Simulation summary

Calculations on Ti2VAu in Ama2 with DFT (PBEsol) yield a theoretical band gap Eg of 0.0 eV. With optB86b-vdW, we obtain for MnBeZn2S4 in I-42m, No. 121 (fixed MgBeZn2S4 cell) a maximum atom-resolved spin moment of 4.210 μ_B. Calculations on ordered AlP0.25As0.25Sb0.5 in Cm, No. 8 with mBJ yield a theoretical Eg^dir of 1.648 eV. With DFT (r2SCAN), we obtain for Mn4FeIr3 in I4/mmm, No. 139 a transverse acoustic velocity vT in polycrystalline form of 2.732 km/s and a ΘD (elastic) of 379.9 K. Calculations on Ag2CdSiSe3Te in Cm (at 0.5 GPa) with r2SCAN0 yield a theoretical Eg^dir of 2.144 eV. With PBEsol+DMFT, we obtain for Co3PtCu in R3m, No. 160 (pressurized to 2.5 GPa) a largest lasting magnetic moment of any d shell in the paramagnetic regime of 1.288 μ_B, a largest instantaneous d-electron local moment of 1.773 μ_B and a quasiparticle mass enhancement of 3.000. With MACE-MPA-0 (machine-learned potential), we obtain for ordered CaAgBiSe1.5S1.5 in Pm, No. 6 a lowest q = 0 optical phonon frequency ν_opt (minus sign if imaginary) of 20.19 1/cm. With DFT (PBEsol), we obtain for Co5Pd2 in Immm, No. 71 (ferromagnetically ordered) a net magnetic moment μ of 1.3 Bohr magnetons per atom. Calculations on CaPb3 in Pm-3m, No. 221 with DFT (r2SCAN) (remark: doubtful) yield a DOS near EF (about ±0.2 eV) of 0.480 states/eV per atom and an average vF of 4.920 10⁵ m/s. With hybrid DFT (HSE06), we obtain for Nb2HfTaC2N2 in C2/m, No. 12 a formation energy from the elements of -1.0 eV per atom. Calculations on ordered Ta1.5Nb0.5WRu in Pmm2, No. 25 with MACE-MPA-0 (machine-learned potential) yield a bulk modulus B of 282 GPa. With GW (G₀W₀@r2SCAN), we obtain for CTe2 in Pbcn (-1.6% biaxial strain in the (001) plane) a theoretical Eg^dir of 2.173 eV. With DFT (PBEsol), we obtain for Yb2AgAuIn4 in Amm2, No. 38 (uniaxial strain ∥ [010]: +1.5%) (remark: doubtful: the average over energy may be far from the value at the Fermi level itself, and can even change the other way) a DOS near EF (about ±0.2 eV) of 2.301 states/eV per atom. Calculations on Zn3CrO6 in R3, No. 146 with mBJ (remark: doubtful) yield a hole effective mass (harmonic mean over directions) of 1.192 m_e. Calculations on Ti2ZrSe2Te4 in P3m1, No. 156 with r2SCAN+rVV10 yield a mean atomic volume of 28 Å³/atom. Calculations on Nb3PtS8 in P-3m1, No. 164 with r2SCAN+D3(BJ) yield a formation energy from the elements of -1.0 eV per atom.